Relaxed structures from a DFT study of Fe on Si's site at the Si core of the basal 30° Shockley partial in SiC (P63mc)

They can include metastable forms and reference structures, such as a clean host or a free molecule. Learned potentials proposed many of the starting structures, and made any amorphous part.

The defect in the dipole's cell (C448FeSi447, net moment 4 μB), relaxed in r2SCAN:
896
Lattice="19.1785 -20.1684 -0.681 18.2296 20.1684 0.7312 0 0 12.3107" pbc="T T T"
C 20.713 -0.31 0.021
Si 11.868 0.265 0.048
Si 17.146 0.312 0.037
Si 20.82 -2.198 0.141
C 15.395 -0.329 0.091
C 17.272 -17.956 0.182
Si 20.835 -17.332 0.188
C 20.887 -15.442 0.243
C 20.896 -5.353 0.245
Si 19.105 -4.728 0.232
C 19.053 -2.833 0.163
C 24.443 -2.795 0.198
Si 15.491 -2.218 0.196
Si 26.228 -2.148 0.228
C 15.554 -15.432 0.278
Si 19.114 -14.808 0.254
C 19.141 -12.913 0.287
C 24.501 -12.927 0.311
Si 15.586 -12.286 0.321
Si 20.925 -12.29 0.288
C 15.593 -10.402 0.323
C 20.932 -10.398 0.301
Si 17.369 -9.771 0.301
Si 22.713 -9.764 0.322
C 17.362 -7.878 0.285
C 22.705 -7.863 0.317
Si 15.582 -7.26 0.299
Si 20.918 -7.244 0.285
C 15.562 -5.374 0.273
Si 13.782 -4.755 0.312
Si 24.475 -4.696 0.283
C 13.742 -2.862 0.277
Si 10.249 -2.317 0.337
C 13.807 -12.9 0.361
C 10.257 -10.389 0.427
C 26.287 -10.405 0.382
Si 12.037 -9.773 0.375
Si 28.07 -9.77 0.448
C 12.033 -7.891 0.356
Si 10.252 -7.284 0.417
Si 26.284 -7.215 0.391
C 10.249 -5.412 0.421
C 26.28 -5.304 0.359
C 28.066 -7.858 0.473
Si 8.478 -4.784 0.495
Si 29.893 -4.707 0.532
C 8.486 -2.906 0.534
C 31.673 -5.353 0.588
C 29.94 -2.815 0.581
Si 4.997 -2.221 0.647
Si 8.666 0.248 0.59
C 3.219 -2.844 0.661
Si 31.753 -2.192 0.672
C 5.073 -0.327 0.745
C 31.903 -0.296 0.8
Si 3.325 0.313 0.772
Si 35.423 0.322 0.825
Si 30.175 0.355 0.873
C 3.425 2.203 0.868
Si 7.05 2.787 0.935
Si 33.743 2.847 0.95
C 8.847 2.115 0.988
C 30.22 2.25 1.01
C 7.09 4.685 0.993
Si 5.303 5.338 0.961
Si 7.112 7.859 1.038
Si 10.698 5.296 1.121
Si 32.02 5.378 1.064
C 10.69 7.211 1.122
Si 28.493 2.967 1.16
C 28.495 4.83 1.156
C 26.709 7.299 1.235
Si 12.472 7.852 1.205
Si 28.488 7.907 1.172
C 12.464 9.753 1.213
Si 24.926 10.401 1.228
C 24.928 12.282 1.223
Si 12.472 12.921 1.243
C 24.991 2.26 1.335
C 12.498 4.684 1.259
C 23.179 4.757 1.33
Si 16.077 5.35 1.33
Si 21.403 5.375 1.348
Si 26.711 5.421 1.25
C 16.052 7.246 1.284
C 21.383 7.267 1.312
Si 17.828 7.877 1.305
Si 23.152 7.899 1.287
C 17.817 9.766 1.292
C 23.148 9.779 1.266
Si 14.248 10.389 1.259
Si 19.596 10.4 1.292
C 14.253 12.29 1.278
C 19.603 12.293 1.298
Si 17.827 12.916 1.305
Si 23.158 12.91 1.269
C 17.851 14.805 1.334
C 23.173 14.793 1.298
Si 16.08 15.438 1.331
Si 21.409 15.432 1.333
C 14.341 2.19 1.426
C 19.706 2.216 1.436
Si 12.525 2.786 1.355
Si 17.918 2.837 1.432
Si 23.22 2.869 1.385
C 17.865 4.727 1.362
C 16.131 17.334 1.39
Si 17.921 17.964 1.409
C 23.348 -0.296 1.541
Si 19.808 0.321 1.544
Si 25.087 0.363 1.504
C 18.004 19.859 1.487
C 18.06 -0.321 1.581
Si 14.453 0.299 1.604
C 19.932 -17.959 1.713
Si 18.168 -17.328 1.73
C 16.394 -2.845 1.735
C 21.73 -2.823 1.701
Si 18.15 -2.21 1.69
Si 23.503 -2.183 1.705
C 12.663 -0.351 1.696
C 18.216 -15.438 1.787
Si 16.447 -14.804 1.817
Si 21.793 -14.815 1.792
C 21.819 -12.916 1.825
Si 18.252 -12.289 1.831
Si 23.606 -12.294 1.848
C 18.26 -10.401 1.838
Si 20.039 -9.768 1.837
C 14.694 -7.879 1.847
C 20.03 -7.872 1.825
Si 18.248 -7.252 1.817
C 18.225 -5.364 1.782
C 23.58 -5.34 1.82
Si 16.441 -4.738 1.794
Si 21.782 -4.719 1.779
C 27.198 -2.735 1.831
Si 12.828 -2.233 1.808
C 16.471 -12.911 1.851
Si 12.924 -12.273 1.911
C 12.928 -10.395 1.905
C 23.609 -10.398 1.867
Si 14.702 -9.77 1.865
Si 25.393 -9.762 1.912
C 25.387 -7.851 1.919
Si 12.913 -7.265 1.883
Si 23.596 -7.234 1.86
C 12.894 -5.378 1.867
Si 11.113 -4.757 1.944
Si 27.185 -4.662 1.909
Si 9.364 -9.773 1.975
C 9.362 -7.897 1.962
Si 7.589 -7.275 2.022
Si 28.964 -7.227 2.03
C 7.597 -5.399 2.044
C 28.973 -5.322 2.044
C 11.067 -2.831 1.95
Si 5.838 -4.749 2.103
Si 7.665 -2.259 2.115
Si 29.046 -2.171 2.115
Si 32.578 -4.722 2.151
C 5.875 -2.855 2.16
C 32.628 -2.824 2.214
Si 2.347 -2.208 2.21
C 7.826 -0.367 2.193
Si 34.429 -2.201 2.255
C 2.419 -0.313 2.288
C 29.322 -0.334 2.34
Si 0.667 0.319 2.308
Si 6.025 0.287 2.274
C 34.52 -0.305 2.352
Si 32.763 0.331 2.379
C 6.125 2.175 2.441
Si 4.344 2.82 2.425
Fe 27.639 0.535 2.52
C 32.849 2.221 2.484
C 4.394 4.713 2.483
Si 9.781 2.727 2.619
Si 31.098 2.868 2.554
C 9.791 4.645 2.624
C 31.127 4.755 2.608
Si 8.001 5.309 2.557
C 8.008 7.221 2.582
C 27.605 2.457 2.696
Si 29.37 5.422 2.692
C 29.377 7.299 2.702
Si 9.793 7.848 2.651
C 9.787 9.754 2.677
Si 11.569 10.391 2.743
Si 25.844 2.93 2.84
C 25.814 4.808 2.808
Si 13.396 5.329 2.8
C 13.375 7.231 2.759
C 24.038 7.29 2.825
Si 15.154 7.866 2.81
Si 20.493 7.886 2.848
Si 25.816 7.906 2.78
C 15.143 9.759 2.805
C 20.485 9.772 2.83
C 25.814 9.78 2.759
Si 16.925 10.395 2.828
Si 22.261 10.404 2.81
C 11.569 12.299 2.767
C 16.931 12.292 2.839
C 22.267 12.292 2.81
Si 15.151 12.916 2.826
Si 20.494 12.916 2.837
C 11.607 2.136 2.897
C 22.352 2.23 2.943
C 15.191 4.714 2.869
C 20.526 4.737 2.899
Si 18.745 5.362 2.894
Si 24.047 5.406 2.853
C 18.72 7.256 2.852
C 15.176 14.808 2.855
C 20.515 14.802 2.867
Si 18.748 15.436 2.882
C 18.794 17.33 2.938
C 17.038 2.206 2.981
Si 15.24 2.824 2.953
Si 20.575 2.848 2.962
C 15.404 -0.334 3.135
C 20.697 -0.313 3.102
C 25.944 -0.293 3.055
Si 17.151 0.311 3.094
Si 22.443 0.334 3.064
C 19.048 -2.834 3.244
Si 20.813 -2.201 3.22
C 17.271 -17.956 3.259
Si 20.837 -17.333 3.264
C 20.888 -15.442 3.321
Si 19.114 -14.808 3.331
C 15.563 -5.375 3.347
C 20.895 -5.355 3.324
Si 19.104 -4.729 3.311
C 13.743 -2.866 3.334
C 24.431 -2.811 3.276
Si 15.492 -2.222 3.261
Si 26.214 -2.122 3.298
Si 11.793 0.255 3.297
C 15.554 -15.432 3.355
C 13.807 -12.9 3.439
C 19.141 -12.913 3.364
C 24.499 -12.924 3.389
Si 15.586 -12.286 3.397
Si 20.925 -12.29 3.365
C 15.593 -10.402 3.398
C 20.932 -10.399 3.378
Si 17.369 -9.771 3.378
Si 22.713 -9.765 3.4
C 12.033 -7.891 3.433
C 17.362 -7.878 3.361
C 22.705 -7.865 3.396
Si 15.583 -7.26 3.376
Si 20.918 -7.245 3.363
C 26.277 -5.307 3.438
Si 13.783 -4.757 3.385
Si 24.47 -4.701 3.361
C 10.257 -10.387 3.505
C 26.287 -10.405 3.46
Si 12.037 -9.772 3.451
Si 28.07 -9.77 3.526
Si 10.252 -7.285 3.485
Si 26.283 -7.216 3.469
C 10.247 -5.415 3.492
C 28.066 -7.858 3.551
Si 8.476 -4.79 3.583
Si 29.888 -4.701 3.618
C 8.474 -2.916 3.644
Si 10.229 -2.316 3.597
C 31.668 -5.35 3.667
C 3.219 -2.843 3.732
C 29.926 -2.803 3.679
Si 4.999 -2.221 3.716
Si 31.737 -2.186 3.757
C 5.082 -0.326 3.788
Si 3.329 0.312 3.829
Si 8.594 0.263 3.839
C 31.842 -0.289 3.905
Si 35.422 0.322 3.903
C 3.428 2.202 3.943
Si 30.078 0.366 3.959
Si 7.036 2.803 4.02
Si 33.741 2.848 4.027
Si 5.3 5.343 4.039
C 8.812 2.139 4.084
C 30.199 2.25 4.092
C 7.082 4.695 4.072
Si 32.019 5.378 4.141
Si 7.111 7.859 4.116
C 10.218 -0.506 4.16
Si 28.468 2.946 4.219
Si 10.7 5.296 4.195
C 10.691 7.211 4.198
C 12.503 4.688 4.33
C 28.487 4.82 4.251
Si 26.709 5.422 4.323
C 26.708 7.301 4.313
Si 12.473 7.852 4.282
Si 28.487 7.909 4.251
C 12.464 9.753 4.291
C 23.148 9.78 4.345
Si 14.248 10.39 4.337
Si 24.926 10.402 4.305
C 24.928 12.283 4.299
Si 12.47 12.923 4.321
Si 23.158 12.91 4.344
C 24.986 2.261 4.405
Si 12.538 2.796 4.427
C 17.864 4.725 4.441
C 23.177 4.757 4.407
Si 16.076 5.348 4.408
Si 21.402 5.375 4.426
C 16.052 7.245 4.362
C 21.382 7.267 4.39
Si 17.827 7.876 4.383
Si 23.151 7.901 4.365
C 17.817 9.766 4.369
Si 19.596 10.4 4.37
C 14.252 12.291 4.355
C 19.602 12.293 4.376
Si 17.826 12.916 4.383
C 17.851 14.805 4.412
C 23.173 14.793 4.371
Si 16.079 15.439 4.409
Si 21.409 15.432 4.409
Si 25.073 0.359 4.529
C 14.358 2.191 4.498
C 19.703 2.215 4.516
Si 17.915 2.835 4.512
Si 23.219 2.868 4.459
C 16.131 17.334 4.467
Si 17.921 17.964 4.487
C 23.33 -0.294 4.62
Si 19.796 0.319 4.625
C 18.002 19.859 4.565
C 18.041 -0.32 4.662
Si 14.538 0.298 4.666
C 19.934 -17.96 4.79
Si 18.168 -17.329 4.807
C 16.382 -2.842 4.814
C 21.725 -2.825 4.779
Si 18.142 -2.209 4.769
Si 23.495 -2.18 4.772
C 12.848 -0.366 4.753
C 18.216 -15.439 4.864
Si 16.447 -14.804 4.894
Si 21.79 -14.811 4.871
C 16.471 -12.91 4.928
C 21.817 -12.914 4.903
Si 18.252 -12.289 4.908
Si 23.606 -12.294 4.926
C 18.259 -10.401 4.916
C 23.609 -10.398 4.946
Si 14.708 -9.775 4.943
Si 20.038 -9.768 4.915
C 14.706 -7.892 4.924
C 20.029 -7.872 4.903
Si 18.246 -7.252 4.895
Si 23.596 -7.235 4.94
C 12.928 -5.417 4.945
C 18.221 -5.364 4.861
C 23.578 -5.342 4.9
Si 16.436 -4.737 4.873
Si 21.78 -4.72 4.857
C 27.188 -2.737 4.905
Si 12.874 -2.26 4.883
Si 12.925 -12.27 4.989
C 12.929 -10.393 4.983
Si 25.393 -9.762 4.99
C 9.364 -7.889 5.04
C 25.387 -7.851 4.998
Si 12.93 -7.285 4.961
Si 11.154 -4.837 5.018
Si 27.182 -4.661 4.983
C 11.167 -3.007 5.02
Si 9.365 -9.769 5.053
Si 7.587 -7.277 5.101
Si 28.963 -7.227 5.107
C 7.589 -5.404 5.124
C 28.969 -5.323 5.123
Si 5.828 -4.755 5.181
Si 32.58 -4.722 5.226
C 5.843 -2.869 5.24
Si 7.601 -2.251 5.197
Si 29.011 -2.149 5.207
C 32.632 -2.825 5.287
Si 2.354 -2.208 5.288
Si 34.429 -2.2 5.33
C 7.614 -0.357 5.293
C 2.438 -0.313 5.364
C 34.52 -0.305 5.424
Si 0.675 0.318 5.384
Si 5.929 0.303 5.365
Si 32.765 0.334 5.449
C 29.15 -0.259 5.484
C 6.101 2.189 5.521
Si 4.334 2.832 5.505
C 32.846 2.223 5.559
Si 31.094 2.867 5.626
C 4.388 4.721 5.561
Si 8.003 5.31 5.634
Si 9.8 2.74 5.686
C 9.797 4.652 5.701
C 31.127 4.755 5.685
C 8.008 7.221 5.66
Si 9.793 7.848 5.728
C 27.588 2.378 5.775
Si 29.373 5.429 5.765
C 13.374 7.229 5.838
C 29.379 7.304 5.78
C 9.787 9.754 5.755
C 25.815 9.782 5.837
Si 11.569 10.392 5.82
C 11.568 12.3 5.845
C 10.244 -0.515 5.899
Si 25.832 2.93 5.906
C 25.82 4.801 5.884
Si 13.393 5.326 5.881
Si 24.049 5.403 5.928
C 18.721 7.256 5.929
C 24.041 7.287 5.902
Si 15.153 7.865 5.888
Si 20.493 7.886 5.926
Si 25.817 7.908 5.857
C 15.143 9.759 5.883
C 20.485 9.772 5.908
Si 16.925 10.394 5.905
Si 22.262 10.405 5.888
C 16.93 12.291 5.917
C 22.268 12.294 5.888
Si 15.151 12.916 5.904
Si 20.495 12.916 5.915
C 15.176 14.808 5.932
C 20.517 14.803 5.944
C 11.638 2.154 5.957
C 22.356 2.23 6.022
Si 15.236 2.823 6.035
Si 20.577 2.848 6.04
C 15.19 4.713 5.95
C 20.527 4.737 5.977
Si 18.745 5.361 5.971
Si 18.749 15.437 5.96
C 18.797 17.332 6.015
C 25.937 -0.286 6.072
Si 22.444 0.334 6.138
Si 27.58 0.556 6.127
C 17.036 2.206 6.064
C 15.396 -0.33 6.247
C 20.698 -0.312 6.183
Si 11.869 0.265 6.203
Si 17.147 0.312 6.194
C 17.27 -17.956 6.335
Si 20.835 -17.332 6.343
C 19.049 -2.835 6.32
Si 20.813 -2.2 6.298
C 15.553 -15.433 6.433
C 20.888 -15.442 6.399
Si 19.114 -14.808 6.408
C 19.141 -12.913 6.442
Si 20.925 -12.29 6.444
C 17.362 -7.878 6.44
Si 20.917 -7.245 6.441
C 15.562 -5.374 6.429
C 20.894 -5.355 6.403
Si 19.103 -4.729 6.388
Si 24.469 -4.699 6.438
C 13.742 -2.862 6.433
C 24.426 -2.803 6.35
Si 15.492 -2.218 6.352
Si 26.202 -2.139 6.36
C 13.806 -12.901 6.516
C 24.501 -12.927 6.467
Si 15.585 -12.286 6.476
C 15.593 -10.402 6.479
C 20.932 -10.398 6.457
C 26.287 -10.405 6.538
Si 12.036 -9.772 6.53
Si 17.369 -9.771 6.456
Si 22.713 -9.764 6.479
C 12.033 -7.891 6.511
C 22.704 -7.864 6.475
Si 15.582 -7.26 6.454
Si 26.283 -7.214 6.547
C 26.277 -5.303 6.516
Si 13.782 -4.755 6.468
Si 10.249 -2.317 6.492
C 10.257 -10.388 6.583
Si 28.07 -9.77 6.604
C 28.065 -7.857 6.629
Si 10.252 -7.284 6.572
C 10.249 -5.412 6.577
Si 8.478 -4.784 6.65
C 31.671 -5.349 6.743
Si 29.892 -4.698 6.689
C 8.486 -2.906 6.689
C 29.935 -2.799 6.744
Si 8.667 0.248 6.745
C 3.219 -2.844 6.816
Si 4.997 -2.221 6.802
Si 31.75 -2.191 6.829
C 5.073 -0.327 6.9
Si 3.325 0.313 6.926
C 31.877 -0.295 6.971
Si 30.14 0.348 7.037
Si 35.419 0.322 6.977
C 3.425 2.203 7.023
C 8.847 2.115 7.143
Si 7.05 2.787 7.09
Si 33.74 2.847 7.103
C 7.09 4.685 7.148
Si 5.303 5.338 7.116
C 30.202 2.245 7.167
Si 32.019 5.377 7.218
Si 7.112 7.859 7.194
Si 28.48 2.974 7.292
C 28.491 4.829 7.319
Si 10.698 5.296 7.276
C 10.69 7.211 7.277
Si 28.488 7.907 7.329
C 12.498 4.684 7.414
Si 26.71 5.423 7.399
C 16.052 7.246 7.439
C 26.708 7.3 7.39
Si 12.472 7.853 7.36
Si 23.154 7.898 7.443
C 12.464 9.753 7.369
C 17.817 9.766 7.447
C 23.149 9.778 7.423
Si 14.248 10.39 7.415
Si 19.596 10.4 7.448
Si 24.926 10.401 7.384
C 14.252 12.291 7.433
C 24.928 12.282 7.378
Si 12.471 12.923 7.398
Si 23.158 12.91 7.424
C 24.999 2.254 7.485
Si 12.524 2.786 7.511
Si 23.224 2.866 7.539
C 17.866 4.726 7.518
C 23.182 4.754 7.485
Si 16.078 5.35 7.485
Si 21.404 5.373 7.504
C 21.384 7.266 7.468
Si 17.828 7.877 7.461
C 19.602 12.293 7.453
Si 17.826 12.916 7.46
C 17.851 14.806 7.489
C 23.173 14.793 7.454
Si 16.079 15.439 7.486
Si 21.409 15.432 7.488
C 16.13 17.335 7.543
Si 25.073 0.354 7.615
C 14.341 2.19 7.581
C 19.707 2.216 7.595
Si 17.918 2.837 7.59
Si 17.921 17.964 7.563
C 18.001 19.86 7.64
C 18.06 -0.321 7.741
C 23.344 -0.298 7.703
Si 19.807 0.321 7.706
Si 18.15 -2.21 7.848
Si 14.453 0.299 7.76
C 19.932 -17.959 7.867
Si 18.168 -17.327 7.883
C 18.216 -15.438 7.941
Si 21.793 -14.815 7.948
C 18.225 -5.364 7.939
Si 21.781 -4.718 7.935
C 16.393 -2.845 7.891
C 21.729 -2.823 7.858
Si 23.5 -2.183 7.855
C 12.663 -0.351 7.851
Si 16.448 -14.803 7.971
C 16.472 -12.911 8.005
C 21.819 -12.916 7.98
Si 18.252 -12.289 7.986
Si 23.606 -12.294 8.003
C 18.26 -10.401 7.993
C 23.609 -10.397 8.023
Si 14.702 -9.77 8.021
Si 20.039 -9.767 7.993
C 14.694 -7.879 8.002
C 20.03 -7.872 7.982
Si 12.913 -7.265 8.038
Si 18.247 -7.252 7.973
Si 23.596 -7.232 8.018
C 12.894 -5.378 8.023
C 23.58 -5.336 7.979
Si 16.441 -4.738 7.95
C 27.205 -2.721 7.977
Si 12.828 -2.233 7.964
Si 12.924 -12.273 8.067
C 12.927 -10.396 8.06
Si 9.364 -9.773 8.13
Si 25.393 -9.761 8.068
C 9.361 -7.897 8.117
C 25.387 -7.85 8.075
Si 11.113 -4.757 8.099
Si 27.189 -4.656 8.059
C 11.067 -2.831 8.106
Si 7.589 -7.275 8.177
Si 28.964 -7.226 8.184
C 7.597 -5.399 8.199
C 28.974 -5.319 8.199
Si 5.838 -4.749 8.258
Si 32.58 -4.722 8.305
C 5.875 -2.855 8.316
Si 7.665 -2.259 8.271
Si 29.051 -2.161 8.285
C 7.826 -0.367 8.349
C 32.631 -2.825 8.367
Si 2.347 -2.208 8.365
Si 34.431 -2.201 8.409
C 2.42 -0.313 8.442
Si 6.025 0.287 8.429
C 34.523 -0.305 8.505
Si 0.667 0.319 8.461
Si 32.766 0.331 8.535
Si 27.641 0.551 8.5
C 29.28 -0.293 8.585
C 6.125 2.175 8.596
C 32.848 2.221 8.637
Si 4.344 2.82 8.58
C 4.394 4.713 8.639
Si 31.097 2.865 8.706
Si 8.001 5.309 8.712
C 8.008 7.221 8.738
Si 9.781 2.727 8.774
C 9.791 4.645 8.779
C 31.127 4.753 8.763
Si 29.371 5.418 8.849
Si 9.793 7.849 8.806
C 9.787 9.754 8.832
C 27.625 2.369 8.862
C 13.375 7.231 8.915
C 29.377 7.296 8.86
Si 25.818 7.904 8.935
C 25.815 9.778 8.915
Si 11.569 10.392 8.898
C 11.569 12.3 8.922
Si 25.856 2.921 8.989
C 15.191 4.714 9.025
C 25.83 4.792 8.96
Si 13.396 5.329 8.955
Si 18.746 5.361 9.05
Si 24.055 5.398 9.006
C 18.721 7.255 9.007
C 24.044 7.283 8.98
Si 15.154 7.866 8.966
Si 20.494 7.885 9.004
C 15.143 9.759 8.96
C 20.485 9.771 8.986
Si 16.925 10.395 8.983
Si 22.262 10.403 8.966
C 16.931 12.292 8.995
C 22.267 12.291 8.966
Si 15.152 12.915 8.981
Si 20.494 12.915 8.993
C 15.177 14.808 9.01
C 20.516 14.802 9.022
Si 18.748 15.436 9.037
C 11.607 2.136 9.053
C 17.038 2.206 9.137
C 22.362 2.23 9.101
Si 15.239 2.824 9.109
Si 20.579 2.848 9.118
C 20.529 4.736 9.055
C 18.794 17.33 9.092
C 26.069 -0.245 9.174
Si 22.46 0.336 9.225
C 15.404 -0.334 9.292
C 20.71 -0.31 9.266
Si 17.15 0.311 9.252
C 17.273 -17.956 9.412
Si 20.836 -17.333 9.419
C 19.052 -2.833 9.401
C 24.45 -2.788 9.426
Si 15.492 -2.222 9.417
Si 20.818 -2.199 9.378
Si 26.239 -2.121 9.445
C 15.555 -15.431 9.509
C 20.888 -15.442 9.476
Si 19.114 -14.808 9.486
C 19.141 -12.913 9.519
C 24.499 -12.924 9.544
Si 20.926 -12.29 9.521
C 20.932 -10.398 9.534
Si 17.369 -9.771 9.533
C 17.362 -7.878 9.517
Si 15.583 -7.26 9.532
Si 20.918 -7.244 9.519
C 15.563 -5.375 9.503
C 20.896 -5.353 9.481
Si 13.783 -4.757 9.54
Si 19.105 -4.728 9.467
Si 24.479 -4.691 9.514
C 13.742 -2.866 9.49
Si 11.792 0.255 9.452
C 13.808 -12.901 9.593
Si 15.586 -12.286 9.552
C 15.593 -10.402 9.553
C 26.287 -10.405 9.616
Si 12.036 -9.773 9.606
Si 22.714 -9.764 9.556
C 12.033 -7.891 9.589
C 22.705 -7.863 9.552
Si 10.252 -7.285 9.641
Si 26.284 -7.213 9.623
C 10.247 -5.415 9.647
C 26.282 -5.301 9.591
C 10.256 -10.388 9.66
Si 28.07 -9.77 9.681
C 28.066 -7.858 9.705
Si 8.476 -4.79 9.739
C 31.672 -5.351 9.821
Si 29.893 -4.704 9.772
C 8.474 -2.916 9.8
C 29.937 -2.806 9.832
Si 10.229 -2.316 9.753
C 3.219 -2.844 9.887
Si 4.999 -2.221 9.871
Si 31.752 -2.189 9.914
C 5.082 -0.326 9.943
Si 3.329 0.312 9.984
Si 8.594 0.263 9.995
C 31.871 -0.294 10.065
Si 35.428 0.322 10.055
Si 30.123 0.357 10.123
C 3.428 2.202 10.098
C 8.812 2.139 10.239
Si 7.036 2.803 10.175
Si 33.745 2.849 10.18
C 7.082 4.695 10.228
Si 5.3 5.343 10.194
C 10.218 -0.506 10.315
C 30.216 2.242 10.252
Si 32.022 5.379 10.295
Si 7.111 7.859 10.271
Si 28.489 2.926 10.381
C 28.488 4.799 10.403
Si 10.7 5.297 10.351
C 10.691 7.211 10.354
Si 12.473 7.852 10.437
Si 28.488 7.909 10.406
C 12.464 9.753 10.446
C 12.503 4.688 10.485
Si 26.714 5.414 10.481
C 16.052 7.245 10.517
C 21.385 7.265 10.545
C 26.711 7.294 10.468
Si 17.828 7.876 10.538
Si 23.155 7.897 10.52
C 17.817 9.766 10.525
C 23.149 9.777 10.5
Si 14.248 10.389 10.492
Si 19.596 10.4 10.525
Si 24.926 10.401 10.461
C 14.252 12.291 10.511
C 19.603 12.293 10.531
C 24.928 12.283 10.455
Si 12.471 12.922 10.476
Si 17.827 12.915 10.538
Si 23.158 12.91 10.499
C 23.173 14.793 10.527
C 25.01 2.265 10.563
Si 12.537 2.796 10.582
Si 23.228 2.867 10.616
C 17.864 4.725 10.596
C 23.185 4.754 10.562
Si 16.076 5.348 10.563
Si 21.406 5.374 10.581
C 17.852 14.805 10.567
Si 16.08 15.438 10.564
Si 21.409 15.432 10.564
C 16.133 17.333 10.621
Si 17.923 17.964 10.641
Si 25.143 0.382 10.688
C 14.357 2.192 10.653
C 19.704 2.216 10.671
Si 17.916 2.835 10.667
C 18.006 19.859 10.719
C 18.043 -0.319 10.818
C 23.393 -0.288 10.775
Si 14.537 0.298 10.822
Si 19.8 0.321 10.782
C 19.934 -17.96 10.945
C 21.74 -2.818 10.934
Si 18.144 -2.208 10.925
Si 23.515 -2.176 10.931
C 12.847 -0.366 10.908
Si 18.169 -17.329 10.962
C 18.217 -15.439 11.019
Si 16.448 -14.804 11.05
Si 21.789 -14.811 11.026
C 18.222 -5.363 11.016
Si 16.436 -4.737 11.028
Si 21.785 -4.715 11.012
C 16.383 -2.842 10.969
Si 12.873 -2.26 11.038
C 16.471 -12.91 11.083
C 21.817 -12.914 11.058
Si 12.925 -12.271 11.143
Si 18.252 -12.289 11.064
Si 23.606 -12.295 11.082
C 12.929 -10.394 11.138
C 18.259 -10.401 11.071
C 23.61 -10.398 11.101
Si 14.707 -9.775 11.098
Si 20.038 -9.768 11.07
Si 25.393 -9.761 11.145
C 14.705 -7.892 11.08
C 20.029 -7.872 11.059
Si 12.93 -7.285 11.116
Si 18.246 -7.252 11.05
Si 23.598 -7.231 11.094
C 12.927 -5.418 11.1
C 23.584 -5.334 11.053
Si 27.187 -4.662 11.139
C 27.199 -2.73 11.061
Si 9.365 -9.769 11.208
C 9.364 -7.889 11.195
C 25.388 -7.849 11.152
Si 11.154 -4.837 11.173
C 11.167 -3.007 11.175
Si 7.587 -7.277 11.256
Si 28.964 -7.229 11.262
C 7.589 -5.404 11.279
C 28.972 -5.326 11.276
Si 5.828 -4.755 11.337
Si 32.582 -4.725 11.383
C 5.843 -2.869 11.395
C 32.638 -2.829 11.444
Si 7.601 -2.251 11.352
Si 2.354 -2.208 11.443
Si 29.029 -2.161 11.361
C 7.614 -0.357 11.449
Si 34.435 -2.201 11.486
C 2.438 -0.313 11.519
Si 0.676 0.318 11.54
Si 5.928 0.303 11.52
C 29.186 -0.267 11.627
C 34.538 -0.306 11.578
Si 32.791 0.334 11.601
C 6.101 2.189 11.677
C 32.857 2.224 11.713
Si 4.333 2.832 11.66
C 4.388 4.72 11.717
Si 9.8 2.74 11.841
Si 31.108 2.871 11.784
C 31.131 4.757 11.838
Si 8.003 5.31 11.789
C 8.008 7.221 11.816
C 27.608 2.352 11.949
C 9.797 4.652 11.856
Si 29.375 5.425 11.918
C 29.379 7.3 11.931
Si 9.793 7.848 11.884
C 9.787 9.754 11.91
C 25.828 4.792 12.042
Si 13.393 5.326 12.036
C 13.374 7.229 11.993
Si 15.154 7.865 12.043
Si 25.819 7.905 12.013
C 15.143 9.758 12.038
C 25.816 9.78 11.992
Si 11.569 10.391 11.976
Si 22.262 10.404 12.043
C 11.569 12.299 12
C 22.268 12.293 12.043
C 10.244 -0.515 12.055
C 11.638 2.154 12.112
Si 25.84 2.923 12.081
C 15.19 4.713 12.105
C 20.528 4.736 12.131
Si 18.746 5.361 12.126
Si 24.053 5.399 12.086
C 18.721 7.256 12.084
C 24.044 7.284 12.058
Si 20.494 7.886 12.081
C 20.486 9.772 12.063
Si 16.925 10.394 12.061
C 16.931 12.291 12.072
Si 15.152 12.914 12.059
Si 20.495 12.916 12.07
C 15.178 14.806 12.088
C 20.517 14.803 12.099
Si 18.749 15.437 12.115
Si 27.658 0.547 12.248
C 17.035 2.207 12.218
C 22.361 2.231 12.174
Si 15.236 2.823 12.189
Si 20.579 2.848 12.194
C 18.797 17.332 12.171
C 26.019 -0.268 12.285
Si 22.465 0.337 12.291
